{"compound": "HfZrO4 (HZO)", "space_group": "Pc", "system": "Al-N pair (Al_Zr–N_O), polar orthorhombic phase, Hf and Zr in alternate (001) planes, charge +3, at a 3-fold site of O, C1 symmetry, local vibrational mode: the 2nd highest of 2, an asymmetric O-N-O stretch", "method": "DFT (r2SCAN)", "fraction of the mode's kinetic energy localized on the defect's N atom": 0.59, "fraction of the mode's kinetic energy on one O atom 1.36 Å from the defect N atom": 0.21, "fraction of the mode's kinetic energy on one O atom 1.34 Å from the defect N atom": 0.14}
{"compound": "GaN (gallium nitride)", "system": "In-Li pair (In_Ga–Li_Ga), charge -2, Cs symmetry, local vibrational mode: the 2nd highest of 9, mostly of atoms other than the defect's Li", "method": "DFT (r2SCAN)", "remark": "may lie within the host's longitudinal optical band", "kinetic energy distribution (KED) fraction for the more strongly contributing of 2 N atoms located 2.03 Å from the defect Li": 0.30, "fractional contribution to the mode's kinetic energy from the smaller contributor of 2 nitrogen atoms 2.03 Å from the defect's lithium": 0.27, "fraction of the mode's kinetic energy on one N atom 2.02 Å from the defect Li atom": 0.10}
{"compound": "theta-aluminum oxide", "space_group": "C2/m", "system": "Hf-H pair (Hf_Al–H_i), charge -1, Cs symmetry, local vibrational mode: the highest of 3", "method": "DFT (r2SCAN)", "fraction of the mode's kinetic energy localized on the defect's H atom": 0.97}
{"compound": "AlAs (aluminum arsenide)", "system": "C-H pair (C_As–H_i), charge -2, C2v symmetry, local vibrational mode: the 6th highest of 14", "method": "DFT (r2SCAN)", "fraction of the mode's kinetic energy localized on the defect's C atom": 0.79, "kinetic energy distribution (KED) fraction for the more strongly contributing of 2 Al atoms located 1.79 Å from the defect H": 0.09, "fractional contribution to the mode's kinetic energy from the smaller contributor of 2 aluminum atoms 1.79 Å from the defect's hydrogen": 0.09, "angle of the mode eigenvector to a ⟨110⟩ axis at the defect's carbon atom [°]": 0}
{"compound": "Ge (germanium)", "system": "Sn-Li pair (Sn_Ge–Li_i), at the measured lattice, charge +1, C2v symmetry, local vibrational mode: the 2nd highest of 3", "method": "DFT (r2SCAN)", "fraction of the mode's kinetic energy localized on the defect's Li atom": 0.80, "greater of the fractional contributions to the mode kinetic energy from the 2 Ge neighbours 2.53 Å away from the Li of the defect": 0.08, "lower of the kinetic energy distribution (KED) fractions for the 2 germanium atoms 2.53 Å from the defect's lithium": 0.06, "angle of the mode eigenvector to a ⟨110⟩ axis at the defect's lithium atom [°]": 7}
{"compound": "antiferrodistortive STO", "system": "Al-H pair (Al_Ti–H_i), charge 0, C1 but nearly Cs symmetry, local vibrational mode: the highest of 3, mainly a stretch of O-H", "method": "DFT (r2SCAN)", "remark": "the perfect host has unstable modes in r2SCAN", "fraction of the mode's kinetic energy localized on the defect's H atom": 0.94, "fraction of the mode's kinetic energy on one O atom 0.97 Å from the defect H atom": 0.06, "angle between the c axis and the displacement of the defect H atom [°]": 81}
{"compound": "ZnTe (zinc telluride)", "system": "Al-H pair (Al_Zn–H_i), charge 0, C3v symmetry, local vibrational mode: the highest of 3, mainly a stretch of Al-H", "method": "DFT (r2SCAN)", "fraction of the mode's kinetic energy localized on the defect's H atom": 0.97, "fraction of the mode's kinetic energy localized on the defect's Al atom": 0.03, "angle of the mode eigenvector to a ⟨111⟩ axis at the defect's hydrogen atom [°]": 0}
{"compound": "bixbyite In2O3", "space_group": "Ia-3", "system": "Al on In's site next to Si on In's site, charge +1, C1 symmetry, local vibrational mode: the 7th highest of 8 found about its light atoms, mostly of atoms other than the defect's Si and Al, in a phonon gap", "method": "DFT (r2SCAN)", "remark": "the structure may be metastable in r2SCAN; the defect has a further local mode, which wasn't calculated", "fraction of the mode's kinetic energy on one O atom 1.96 Å from the defect Al atom": 0.09, "fraction of the mode's kinetic energy localized on the defect's Al atom": 0.07, "kinetic energy distribution (KED) fraction for one oxygen atom in the vicinity of the defect": 0.07, "fraction of the mode's kinetic energy on one O atom 1.70 Å from the defect Si atom": 0.05, "fraction of the mode's kinetic energy on one O atom 1.97 Å from the defect Al atom": 0.05, "fraction of the mode's kinetic energy on one O atom 1.95 Å from the defect Al atom": 0.04}
{"compound": "2H-tungsten disulfide", "space_group": "P6_3/mmc", "system": "Mo-H pair (Mo_W–H_i), 2H polytype, at the measured lattice, charge -1, Cs symmetry, local vibrational mode: the 2nd highest of 4, a bend or wag of H across its bond to S", "method": "DFT (r2SCAN)", "fraction of the mode's kinetic energy localized on the defect's H atom": 0.98, "fraction of the mode's kinetic energy on one S atom 1.45 Å from the defect H atom": 0.02, "angle between the c axis and the displacement of the defect H atom [°]": 37}
{"compound": "ZnO (zinc oxide)", "system": "N-Si pair (N_O–Si_Zn), charge +1, Cs symmetry, local vibrational mode: the 3rd highest of 10, mainly a stretch of O-Si", "method": "DFT (r2SCAN)", "fraction of the mode's kinetic energy localized on the defect's Si atom": 0.43, "fractional contribution to the mode's kinetic energy from the largest contributor of 3 oxygen atoms 1.69 Å from the defect's silicon": 0.33, "mode kinetic energy fraction on O at 1.69 Å from the defect Si atom (2nd highest value among 3 such neighbors)": 0.12, "fractional contribution to the mode's kinetic energy from the 3rd largest contributor of 3 oxygen atoms 1.69 Å from the defect's silicon": 0.08, "angle between the c axis and the displacement of the defect Si atom [°]": 20}
{"compound": "MgO (magnesium oxide)", "system": "B-B pair (B_Mg–B_Mg), charge +2, Ci symmetry, local vibrational mode: the highest of 8, shared by the defect's B and B", "method": "DFT (r2SCAN)", "fraction of the mode's kinetic energy on one of the two B atoms of the defect": 0.42, "proportion of the vibrational mode's kinetic energy carried by the other atom of the defect's B pair": 0.30, "kinetic energy distribution (KED) fraction for the more strongly contributing of 2 O atoms located 1.38 Å from the defect B": 0.12, "fractional contribution to the mode's kinetic energy from the smaller contributor of 2 oxygen atoms 1.38 Å from the defect's boron": 0.09, "fraction of the mode's kinetic energy on one O atom 1.41 Å from the defect B atom": 0.02, "angle between ⟨110⟩ and the displacement of one of the two B atoms in the defect [°]": 16}
{"compound": "C-type yttria", "system": "N-Si pair (N_O–Si_Y), charge -2, C1 symmetry, local vibrational mode: the 3rd highest of 3, mainly a stretch of O-Si", "method": "DFT (r2SCAN)", "fraction of the mode's kinetic energy on one O atom 1.75 Å from the defect Si atom": 0.39, "fraction of the mode's kinetic energy localized on the defect's Si atom": 0.19, "kinetic energy distribution (KED) fraction for one oxygen atom in the vicinity of the defect": 0.10, "fraction of the mode's kinetic energy localized on the defect's N atom": 0.03, "fraction of the mode's kinetic energy on one O atom 1.73 Å from the defect Si atom": 0.02}
{"compound": "hexagonal lanthana", "system": "Si-Si pair (Si_La–Si_La), charge 0, C1 but nearly Cs symmetry, local vibrational mode: the 5th highest of 6, mainly a stretch of O-Si", "method": "DFT (r2SCAN)", "fraction of the mode's kinetic energy on one O atom 1.72 Å from the defect Si atom": 0.58, "mode kinetic energy fraction on the defect Si with the longer nearest-neighbor Si–O distance": 0.35, "tilt of the mode eigenvector away from the c axis at the defect Si lying further from its nearest O neighbour [°]": 54}
{"compound": "ZrSiO4 (zirconium silicate)", "space_group": "I4_1/amd", "system": "interstitial H atom, charge +1, C1 symmetry, local vibrational mode: the highest of 4, mainly a stretch of O-H", "method": "DFT (r2SCAN)", "fraction of the mode's kinetic energy localized on the defect's H atom": 0.94, "fraction of the mode's kinetic energy on one O atom 1.00 Å from the defect H atom": 0.06, "angle between the c axis and the displacement of the defect H atom [°]": 87}
{"compound": "polar orthorhombic hafnia", "space_group": "Pca2_1", "system": "N-Sc pair (N_O–Sc_Hf), charge 0, at a 3-fold site of O, C1 symmetry, local vibrational mode: the only one, mainly a stretch of O-N", "method": "DFT (r2SCAN)", "remark": "may lie within the host's longitudinal optical band", "fraction of the mode's kinetic energy localized on the defect's N atom": 0.46, "fraction of the mode's kinetic energy on one O atom 1.53 Å from the defect N atom": 0.31}
{"compound": "molybdenite (molybdenum disulphide)", "space_group": "P6_3/mmc", "system": "N-W pair (N_S–W_Mo), 2H polytype, at the measured lattice, charge -1, Cs symmetry, local vibrational mode: the 2nd highest of 4", "method": "DFT (r2SCAN)", "fraction of the mode's kinetic energy localized on the defect's N atom": 0.91, "greater of the fractional contributions to the mode kinetic energy from the 2 Mo neighbours 2.03 Å away from the N of the defect": 0.03, "lower of the kinetic energy distribution (KED) fractions for the 2 molybdenum atoms 2.03 Å from the defect's nitrogen": 0.03, "angle between the c axis and the displacement of the defect N atom [°]": 59}
{"compound": "zinc-blende GeSi", "space_group": "F-43m", "system": "Sb-F pair (Sb_Si–F_i), an ordered alloy, charge 0, Cs symmetry, local vibrational mode: the 3rd highest of 5 found about its light atoms, in a phonon gap", "method": "DFT (r2SCAN)", "remark": "the defect has a further local mode, which wasn't calculated", "mode kinetic energy fraction on the 4th-largest contributor of 4 nearby Ge atoms": 0.02, "angle of the mode eigenvector to a ⟨111⟩ axis at the defect's fluorine atom [°]": 9}
{"compound": "wurtzite beryllium oxide", "system": "vacancy-H pair (V_Be–H_i), charge 0, C1 symmetry, local vibrational mode: the only one, mainly a stretch of O-H", "method": "DFT (r2SCAN)", "fraction of the mode's kinetic energy localized on the defect's H atom": 0.94, "fraction of the mode's kinetic energy on one O atom 0.99 Å from the defect H atom": 0.06, "angle between the c axis and the displacement of the defect H atom [°]": 71}
{"compound": "Cu2O (copper(I) oxide)", "space_group": "Pn-3m", "system": "Cl-N pair (Cl_O–N_O), charge 0, Cs symmetry, local vibrational mode: the 2nd highest of 2 found about its light atoms", "method": "DFT (r2SCAN)", "remark": "the structure may be metastable in r2SCAN; may lie within the host's longitudinal optical band", "fraction of the mode's kinetic energy localized on the defect's N atom": 0.77, "greater of the fractional contributions to the mode kinetic energy from the 2 Cu neighbours 1.85 Å away from the N of the defect": 0.07, "lower of the kinetic energy distribution (KED) fractions for the 2 copper atoms 1.85 Å from the defect's nitrogen": 0.07, "angle of the mode eigenvector to a ⟨110⟩ axis at the defect's nitrogen atom [°]": 1}
{"compound": "alpha-quartz GeO2", "space_group": "P3121", "system": "Al on Ge's site next to P on Ge's site, charge 0, C1 symmetry, local vibrational mode: the 3rd highest of 12, mainly a stretch of O-P", "method": "DFT (r2SCAN)", "kinetic energy distribution (KED) fraction for the more strongly contributing of 2 O atoms located 1.55 Å from the defect P": 0.62, "fraction of the mode's kinetic energy localized on the defect's P atom": 0.17, "fraction of the mode's kinetic energy on one O atom 1.50 Å from the defect P atom": 0.05, "fractional contribution to the mode's kinetic energy from the smaller contributor of 2 oxygen atoms 1.55 Å from the defect's phosphorus": 0.04}
{"compound": "CuAu-I ordered As2GaIn", "system": "C-H pair (C_As–H_i), In and Ga in alternate (001) planes (the real alloy is mostly random), charge 0, Cs symmetry, local vibrational mode: the 6th highest of 6", "method": "DFT (r2SCAN)", "remark": "the structure may be metastable in r2SCAN", "fraction of the mode's kinetic energy localized on the defect's C atom": 0.83, "fraction of the mode's kinetic energy localized on the defect's H atom": 0.07, "fractional contribution to the mode kinetic energy from a Ga neighbour 2.01 Å away from the C of the defect": 0.04, "kinetic energy distribution (KED) fraction for the more strongly contributing of 2 In atoms located 2.21 Å from the defect C": 0.02, "fractional contribution to the mode's kinetic energy from the smaller contributor of 2 indium atoms 2.21 Å from the defect's carbon": 0.02, "angle between the c axis and the displacement of the defect C atom [°]": 49}
{"compound": "InP (indium phosphide)", "system": "Be-Mg pair (Be_In–Mg_In), charge 0, Cs symmetry, local vibrational mode: the 11th highest of 11 found about its light atoms, in a phonon gap", "method": "DFT (r2SCAN)", "remark": "the defect has a further local mode, which wasn't calculated; further local modes may be missing", "fraction of the mode's kinetic energy localized on the defect's Mg atom": 0.23, "greater of the fractional contributions to the mode kinetic energy from the 2 P neighbours 2.47 Å away from the Mg of the defect": 0.13, "lower of the kinetic energy distribution (KED) fractions for the 2 phosphorus atoms 2.47 Å from the defect's magnesium": 0.12, "fraction of the mode's kinetic energy on a nearby In atom (largest contribution among 3 such atoms)": 0.08, "fraction of the mode's kinetic energy on a nearby In atom (2nd largest contribution among 3 such atoms)": 0.08, "fractional contribution of a nearby indium atom to the kinetic energy of the mode (3rd highest of 3 such contributions)": 0.07}
{"compound": "4H-SiC", "space_group": "P63mc", "system": "Mg on Si's site next to interstitial O, 4H polytype, charge -1, Cs symmetry, local vibrational mode: the highest of 2, mainly a stretch of C-O", "method": "DFT (r2SCAN)", "fractional contribution to the mode kinetic energy from a C neighbour 1.36 Å away from the O of the defect": 0.50, "fraction of the mode's kinetic energy localized on the defect's O atom": 0.48, "angle between the c axis and the displacement of the defect O atom [°]": 27}